Simulation summary

We ran PET-OMAD-S (machine-learned potential) on ordered PbS0.8Se0.2 (Immm) and found that its formation energy is -0.54 eV per atom.
When Mn substituting for Cu in Cu2O (Pn-3m) (1 in 16) is calculated with r²SCAN (remark: doubtful: it includes the strain energy of another functional's geometry), the substitution energy is -0.41 eV.
We ran GLLB-SC on neutral Ge_Si (next to 3 Ge and 1 Si) in ordered Si0.5Ge0.5 (Cm) (36-site supercell) and found that its calculated widest gap near the Fermi level is 0.838 eV and its calculated gap between filled and empty levels is 0.838 eV. As measured, Si0.5Ge0.5 (alloy, amorphous) has an optical gap of 1.43 eV (film, hydrogenated a-Si,Ge:H, about 50 at.% Ge, magnetron sputtered, Tauc plot).
We ran RPBE on Si_B in a sheet of BN (site fraction 1/16) and found that its electron affinity is 2.72 eV.
When Sc2Zn2AlInO8 (Cm) is calculated with SevenNet-l3i5 (machine-learned potential), the highest zone-centre vibration of the computed cell is 702.2 cm⁻¹.
When neutral V_Cu in Ti2W2Cu (Cm) (25-atom supercell, referenced to the pure elements) is calculated with GGA-PBEsol, the formation energy is 1.76 eV.
We ran GGA-PBE on a (100)-oriented slab of SnSb (thickness of about 9 Å, with substitution of the outermost Sn by Ge) and found that its work function is 4.38 eV.
When In substituting for Re in MoReS2Te2 (Imm2) (1 in 4) is calculated with GGA-PBE, the substitution energy is 1.13 eV.
When Be3Mg (P-6m2) is calculated with GGA-PBEsol, the volume is 11.5 Å³ per atom.
When the (010) face of YIn2N3 (Immm) (thickness t = 4.8 Å) is calculated with PBE0@PBE, the calculated smallest direct gap is 2.026 eV.
We ran LDA on a freestanding sheet of MoVS4 (Pmma) (number of layers: 3) and found that its density of states within about 0.2 eV of the Fermi level is 0.510 states/eV per atom.
When the (110) surface of Ni3Cu2Al5 (P4/mmm) (8.3 Å film) is calculated with WC (remark: doubtful: it includes the strain energy of another functional's geometry), the surface energy is 1.74 J/m².
When Sn3Ge2C3 (Cmm2) is calculated with LDA (remark: doubtful: the cell and its end members may not have kept one structure), the energy of mixing from Sn3C5 and Sn3Ge5 in the P-43m structure is 13.80 meV/atom.
We ran MACE-MPA-0 (machine-learned potential) on CuAg3I4 (P-43m) and found that its formation energy is -0.37 eV per atom.
We ran r²SCAN on RbNaTiO3 (C2/c) (remark: doubtful: it includes the strain energy of another functional's geometry) and found that its formation energy is -2.71 eV per atom.
We ran vdW-DF-C09 on Br_S (next to 3 V) in WVS4 (P-6m2) (25% Br-doped) (remark: doubtful: the average over energy may be far from the value at the Fermi level itself, and can even change the other way) and found that its density of states within about 0.4 eV of the Fermi level is 0.117 states/eV per atom.